[HISS] VW3C2N2 (R-3m), same cell size and shape as Ti3VC2N2: calculated E_g = 0.0 eV
[hybrid DFT (HSE06)] Sn2AuAg (P4/mmm), same cell size and shape as AgInSn2: calculated E_g = 0.0 eV
[r2SCAN+SOC] Lu3YSb2Te2 (Cm): calculated E_g = 0.0 eV
[LDA (VWN)] B2 AlRh (Pm-3m): calculated E_g = 0.0 eV